First-principles data

Calculations on adsorbed Co(CO)4 on Si-terminated CoSi2(111) with detailed balance with unit sticking on optB88-vdW//rev-vdW-DF2 (remark: the same calculation in rev-vdW-DF2 missed its lab check on binding energies) yield a log10 k_des(200 °C) in s⁻¹ of 0.8, a log10 k_des(300 °C) in s⁻¹ of 4.0 and a log10 k_des(400 °C) in s⁻¹ of 6.2.